First-principles data

[PET-MAD-S 1.6 (machine-learned potential)] Ag2Cl5Na3 [R-3m], (11-20) slab, 8.1 Å film: surface energy = 0.4 J/m²